First-principles data

[scalar-relativistic r2SCAN] an isolated pair of neutral C and S atoms, lowest electronic state found, spin-unrestricted (remark: the basis may hold a barely bound electron too tightly): ⟨S^2⟩ at 0.15 Å separation = 2.00
[transition-state theory on rev-vdW-DF2//r2SCAN+rVV10] hydrogen-passivated Si0.5Ge0.5(100)-2×1 surface with a single H bonded to every dimer atom, etch step (*Ge)(*GeH)(*Si)SiF + HF(g) → (*Ge)(*GeH)SiF2 + *SiH (HF breaking the Si-Si back bond), Si site with initial bond lengths Si–F 1.61 Å, Si–Si 2.36 Å, Si–Ge 2.40 and 2.46 Å, cleavage of the 2.36 Å bond, 1.22 nm² surface cell (remark: r2SCAN+rVV10 missed its lab check on barriers; one random arrangement of the alloy): log10 reaction rate (s⁻¹ per free site, from gas, 1 Torr, 25 °C) = -14.6, log10 reaction rate (s⁻¹ per free site, from gas, 1 Torr, 250 °C) = -7.0, log10 reaction rate (s⁻¹ per free site, from gas, 1 Torr, 600 °C) = -2.9, log10 of the elementary-step rate constant in s⁻¹ from the adsorbed state at T = 25 °C = -10.3, log10 of the elementary-step rate constant in s⁻¹ from the adsorbed state at T = 250 °C = -0.5, log10 of the elementary-step rate constant in s⁻¹ from the adsorbed state at T = 600 °C = 4.7
[r2SCAN on r2SCAN+rVV10 geometries] adsorbate-free (111) surface of CoSi2 with Si/Co/Si as its top three atomic layers, surface Co atom (bonded to 7 Si, and to C of the adsorbate; 0.4 Å below the adsorbate-free surface's top heavy atom) beside reacted CF3 (split into CF2 (on Co and Si) and F (on Si)), θ = 0.91 nm⁻² (remark: other products may be lower): Bader effective charge of cobalt in the ground state = -0.76 e, net Bader charge of the core-ionized cobalt atom, core-hole charge included = -0.55 e
[r2SCAN ΔSCF on r2SCAN+rVV10 geometries] α-quartz SiO2(0001) surface at a geminal hydroxyl coverage of 9.7 nm⁻², N atom (in C12H33N4Zr; bonded to H, 2 C and Zr; donating an H bond to O) of reacted Zr(NEtMe)4 (turned into C12H33N4Zr (with H from the slab, on O)), θ = 0.70 nm⁻² (remark: its lab check passed, but had no case like this; other products may be lower): EB(N 1s) (adsorbate-free surface E_vac = 0, calibrated to one experimental line) = 405.30 eV
[r2SCAN+rVV10] clean Si(001)-2x1, one Sn in the nearest non-bonded like site of the top layer, reaction SiH4(g) → SiH3* + H* (dissociative adsorption) at the two atoms of one dimer (bare Si and bare Si), 2.36 nm² surface cell: R(Si-Si) in the transition-state geometry, new bond = 2.78 Å, R(H-Si) in the transition-state geometry, new bond = 1.61 Å, TS bond length of the Si–H bond that is cleaved = 1.71 Å, lower bound on the TS imaginary frequency = 174 1/cm
[harmonic transition-state theory on r2SCAN+rVV10//rev-vdW-DF2] dissociation of adsorbed Rh(cyclo[CCHCHCHCH])(CH2CHCHCH2) into Rh(CH2CHCHCH2)* and cyclo[CCHCHCHCH]* on Rh(211) (remark: the same calculation in rev-vdW-DF2 missed its lab check on barriers; no saddle, and the path may rise further; the slab's lower magnetic state isn't used): log10(kf/s⁻¹) at 200 °C = 7.2, log10(kf/s⁻¹) at 300 °C = 8.2, log10(kf/s⁻¹) at 400 °C = 8.9, log10 of the reverse rate coefficient in s⁻¹ per surface site at 300 °C, for unit coverages of the reacting species = 5.9
[transition-state theory on optB88-vdW//r2SCAN+rVV10] non-crystalline Si3N4 with 4.3 surface NH2 and 4.3 surface NH per square nanometer, reaction N-H* + Ru(EtCp)(dmpd) → N-Ru(EtCp)* + Hdmpd (Ru(EtCp)(dmpd) = (2,4-dimethylpentadienyl)(ethylcyclopentadienyl)ruthenium) at a full inhibitor layer of acetic acid (bound by AcOH + NH2* → C2H3O2* + NH3; 4.3 per nm²), less one molecule per cell,, A = 1.16 nm², P = 10 Pa (remark: not checked against measurements; from a constrained structure, not a true saddle; its edge-sharing tetrahedra may be unusually reactive; one patch of a glass that a learned potential made; the slab has a lower form; with estimated vibrations): Arrhenius activation energy Ea with the adsorbed state as initial state, T = 250 °C = 3.09 eV, log10 of the forward rate constant from the adsorbed state (s⁻¹) at 250 °C = -15.5, log10 of the reverse rate constant in s⁻¹ at 250 °C = 3.9, log10 of the reactive sticking probability at 250 °C = -23.4
[scalar-relativistic LDA] an isolated pair of neutral Co and As atoms, lowest electronic state found, relative to the separate atoms (remark: not checked against measurements): two-body interaction energy at 1.2 Å separation = 32.36 eV, two-body interaction energy at 1.3 Å separation = 17.93 eV, two-body interaction energy at 1.4 Å separation = 9.002 eV, two-body interaction energy at 1.5 Å separation = 3.461 eV, two-body interaction energy at 1.6 Å separation = 0.079 eV, two-body interaction energy at 1.8 Å separation = -2.971 eV
[harmonic transition-state theory on optB88-vdW//rev-vdW-DF2] CH3CH2CH2(a) → CH3CHCH2(a) + H(a) step on the C49-TiSi2(021) slab terminated by Si (bulk cell with a < c < b) (remark: the same calculation in rev-vdW-DF2 missed its lab check on barriers): log10(kf/s⁻¹) at 200 °C = -2.0, log10(kf/s⁻¹) at 300 °C = 0.5, log10(kf/s⁻¹) at 400 °C = 2.3, log10 of the reverse rate coefficient in s⁻¹ per surface site at 300 °C, for unit coverages of the reacting species = 3.5
[r2SCAN+rVV10] polar orthorhombic (Pca21) Hf0.5Zr0.5O2 with Ga on 12.5% of the cation sites and Ta on 12.5% of the cation sites, σ = 0, Hf12Zr12Ga4Ta4O64 SQS (one configuration), homogeneous P reversal through Pbcm, O anions traversing the metal planes (remark: not checked against measurements): polarisation switching barrier = 134.3 meV per formula unit, reaction energy of polarization switching, E_final − E_initial, without dopant rearrangement = 1.5 meV per formula unit, spontaneous polarization Ps (half the switched charge along c) = 80.1 μC cm⁻²
[r2SCAN+rVV10] a shorted capacitor of wurtzite GaN (0001) between Si-ended NiSi2(111) electrodes, 8 cation planes thick, fluorite-type NiSi2 strained to fit the film, abrupt single-domain model, planes counted from the interface that the polarization points away from (remark: not checked against measurements): layer-resolved density of states at EF for cation layer 1 = 0.015 per eV per cation, layer-resolved density of states at EF for cation layer 2 = 0.0026 per eV per cation, layer-resolved density of states at EF for cation layer 3 = 0.00044 per eV per cation, layer-resolved density of states at EF for cation layer 4 = 0.00012 per eV per cation, layer-resolved density of states at EF for cation layer 5 = 0.00019 per eV per cation, layer-resolved density of states at EF for cation layer 6 = 0.00094 per eV per cation
[optB88-vdW//rev-vdW-DF2] the reaction CHCHCHC* → CCHCHC* + H* on Ni(111) (remark: not checked against measurements): ΔE_rxn (species adsorbed separately) = -0.05 eV
[PBEsol on r2SCAN+rVV10 geometries] vacuum-separated HfO2 (111) slab containing 5 cation layers and constructed from the monoclinic structure (space group P21/c), surface loading of 3 H2O for every 49 Å² of each face (remark: not checked against measurements): relative energy ΔE taking the bulk m-phase (P21/c) and isolated H2O at 0 K as zero = -8.4 meV per cation
[HSE06-D3(BJ)//r2SCAN+rVV10] fluorinated β-Ga2O3(010) with 11.6×10¹⁴ F/cm², reaction Ga(Me2amd)3* → Ga vacancy + Ga(Me2amd)3(g) (Me2amd = N,N'-dimethylacetamidinate) at a top Ga atom (originally bonded to 3 F and 2 O), 1.37 nm² surface cell (remark: not checked against measurements; a state is an ion pair, not a neutral adsorbed molecule; a state may be metastable; the surface is metastable, as it has a lower form): energy to desorb the etch product = 5.30 eV
[LC-ωPBE-D3(BJ)/SMD//B3LYP-D4] aq. reaction yielding SiH3(NH2) + Si(OH)3(OP(O)(OH)2) from H3PO4 + Si(OH)3(NHSiH3), 1 mol dm⁻³ in pure water, undissociated forms, no explicit solvent (remark: checked against only a few measurements): Gibbs free energy change for the reaction at 25 °C = -28.0 kJ mol⁻¹
[scalar-relativistic PBE0] isolated system of one neutral arsenic atom and one neutral selenium atom, lowest state identified, atoms colliding head-on, vs. initial relative kinetic energy (remark: not checked against measurements): apsis of the collision at 1000 eV = 0.602 Å, apsis of the collision at 3000 eV = 0.4189 Å
[HSE06 (relaxed in HSE06)] peroxide O-O dimer (self-trapped holes, defect charge +2) in amorphous Ga-Zn-O (1:5 Ga:Zn), on atoms no more than a few Å from an O site at the VB top that originally had 1.89 Å, 1.90 Å and 1.92 Å bonds to Zn (remark: a learned potential made the glass; not checked against measurements, and a related check on crystals missed; one site in one model): defect correlation energy U_eff = -0.10 eV
[HSE06 ΔSCF on r2SCAN geometries] InGaZnO4 (amorphous, low density, 5.24 g/cm³), In atom (neighbours O at 2.06, 2.10, 2.18, 2.50 and 2.52 Å; H at 1.79 Å; nearest metal Zn at 3.16 Å; 1.79 Å from the defect) at interstitial H (charge -1; as H on metal; nearest metals In at 1.8 Å, In at 1.9 Å, Zn at 2.6 Å, Ga at 2.8 Å and In at 3.4 Å) (remark: not checked against measurements; a learned potential made the glass; usually not the lowest form at this charge; includes a lasting rearrangement of the glass; without the cell's charged background, about 0.2 eV higher per unit of positive charge): In 3d core-level binding energy shift relative to the In average in the defect-free film = 0.08 eV
[PBEsol] 3C-SiC (space group F-43m), Na on Si's site, neutral, 3 unpaired electrons (remark: from a small supercell, whose images affect the defect strongly): on-site force constant of Na along the softest direction = 7.4 eV/Å², middle eigenvalue of the on-site force-constant matrix of Na = 7.5 eV/Å², on-site force constant of Na along the stiffest direction = 7.5 eV/Å²
[DD-PBE0] oxygen vacancy in 3:1:2 amorphous In-Ga-Zn oxide (In:Ga:Zn cation ratio), model 3 (168 atoms/cell) (remark: a learned potential made the glass; not checked against measurements; corrected for the glass's own relaxation): activation energy for long-range migration out of the deepest trap site, charge +2 = 1.53 eV
[ωB97X-D3(BJ)] gaseous BMe2Br, name: bromodimethylborane: Hirshfeld charge of the boron atom = 0.17 e, sum of Hirshfeld atomic charges within each CH3 ligand = -0.04 e, Hirshfeld charge of the bromine atom = -0.08 e
[PBEsol ΔSCF on r2SCAN+rVV10 geometries] amorphous Al2O3 surface at a coverage of 7.2 F atoms per nm², F atom (bonded to Al of the surface) of intact adsorbed ClF3, θ = 0.90 nm⁻² (remark: its lab check passed, but had no case like this; one small patch, and a learned potential made the glass; the surface is metastable, as it has a lower form; partly dissociated, with a bond stretched by over 18%; a bond of the surface opens): EB(F 1s) (adsorbate-free surface E_vac = 0, calibrated to one experimental line) = 691.96 eV
[rev-vdW-DF2] clean Cu(100), ordered monolayer of the carboxylic acid C5H10O2 (R-COOH → RCOO* + ½ H2, R = butyl), 2-molecule cell, 4.51 molecules/nm² (remark: this kind of calculation missed its lab check): SAM thickness (uncoated surface's top atom to molecules' top atom, H atoms excluded) = 6.3 Å
[ωB97X-D3(BJ)] gaseous PH(OH)⁺, singlet, cation of: hydrido(hydroxo)phosphorus: harmonic frequency 1 of 6 (lowest to highest) = 846 1/cm, harmonic frequency 2 of 6 (lowest to highest) = 937 1/cm, harmonic frequency 3 of 6 (lowest to highest) = 1047 1/cm, harmonic frequency 4 of 6 (lowest to highest) = 1121 1/cm, harmonic frequency 5 of 6 (lowest to highest) = 2431 1/cm, harmonic frequency 6 of 6 (lowest to highest) = 3694 1/cm
[PBE0-D3(BJ)//ωB97X-D3(BJ)] gas-phase ligand exchange Ir(C2H4)2Cp + AlH3 → IrH(C2H4)2 + AlH2Cp (remark: not checked against measurements): 298 K reaction enthalpy = 97.6 kJ mol⁻¹
[r2SCAN+rVV10] clean m-ZrO2(-111), surface Zr atom (bonded to 6 O, and to Xe of the adsorbate; 1.2 Å below the adsorbate-free surface's top heavy atom) beside reacted XeF2 (split into Xe (on Zr) and 2 × F (on Zr)), θ = 0.75 nm⁻² (remark: other products may be lower): shortest Zr-O bond distance = 1.99 Å, distance from Zr to its farthest bonded O neighbor = 2.29 Å, Zr–Xe bond length to the adsorbate = 3.34 Å
[harmonic transition-state theory on optB88-vdW//rev-vdW-DF2] reaction Ru(CH2CHCHCH2)(PhEt)* + O* → Ru(CH2CHCHCH2)* + cyclo[C(CH2CH3)(O)CHCHCHCHCH]* on Ru(0001), PhEt: ethylbenzene (remark: the same calculation in rev-vdW-DF2 missed its lab check on barriers; the path may rise further; only an estimate, as no saddle converged): log10 of the forward rate constant in s⁻¹ at 200 °C, per site at unit coverages = -4.9, log10 of the forward rate constant in s⁻¹ at 300 °C, per site at unit coverages = -1.7, log10 of the forward rate constant in s⁻¹ at 400 °C, per site at unit coverages = 0.5, log10 of the reverse rate coefficient in s⁻¹ per surface site at 300 °C, for unit coverages of the reacting species = 2.5
[B3LYP-D4/C-PCM] fifth transition state in the aqueous cleavage of the Si-N bond of Si(NH2)3-N(SiH3)2 (a cluster model of silicon nitride) by water (helped by NH4⁺), 3 further explicit waters, etchant at 1 mol/L, associative path; at this point: H transfer: length of the Si–N bond to the leaving group = 1.937 Å, magnitude of the imaginary wavenumber = 302 1/cm
[r2SCAN-D4//ωB97X-D3(BJ)] gas-phase ion-pair formation e⁻ + (CH2SiCl2)2 → C2H4Cl3Si2⁺ (SMILES Cl[Si]1C[Si](Cl)(Cl)C1) (rearranged) + Cl⁻ + e⁻, parent molecule: 1,1,3,3-tetrachloro-1,3-disilacyclobutane (remark: not checked against measurements): thermodynamic threshold energy at 0 K = 8.34 eV
[transition-state theory with Eckart tunneling on PW6B95-D3(BJ)//ωB97X-D3(BJ)] the gas-phase ligand exchange HfCl4 + SiH2Cl2 → HfHCl3 + SiHCl3 (remark: not checked against measurements; a lower saddle may exist): log₁₀ of the rate coefficient in cm³ molecule⁻¹ s⁻¹ at 100 °C in the high-pressure limit = -30.3, log₁₀ of the rate coefficient in cm³ molecule⁻¹ s⁻¹ at 200 °C in the high-pressure limit = -27.1, log₁₀ of the rate coefficient in cm³ molecule⁻¹ s⁻¹ at 300 °C in the high-pressure limit = -25.0, log₁₀ of the rate coefficient in cm³ molecule⁻¹ s⁻¹ at 400 °C in the high-pressure limit = -23.5
[HSE06 on r2SCAN geometries] amorphous In-Ga-Zn oxide (In:Ga:Zn = 2:1:1), H atom (of a hydroxyl; nearest O at 0.966 and 2.40 Å; its O has Ga at 1.89 Å (which has 4 O), In at 2.22 Å (6 O)) at interstitial H (charge +1; as a hydroxyl; nearest metals Ga at 2.5 Å, In at 2.7 Å, In at 3.0 Å, In at 3.3 Å and Zn at 3.5 Å) (remark: such values missed their lab check, which had only other elements; a learned potential made the glass): ²H C_Q = 0.300 MHz, ηQ = 0.04
[ωB97X-D3(BJ)] saddle point for the gas-phase BCl3 + AlH(CH3)2 → BHCl2 + Al(CH3)2Cl ligand-exchange reaction, 2-step reaction in the singlet state, step 2: B–Cl distance (bond broken in the reaction) = 2.64 Å, Mayer bond order of the B–Cl bond broken in the reaction = 0.22, Al–H distance (bond broken in the reaction) = 2.02 Å, Mayer bond order of the Al–H bond broken in the reaction = 0.17, d(B–H) for the bond formed by the reaction = 1.21 Å, MBO(B–H) for the bond formed during the reaction = 0.79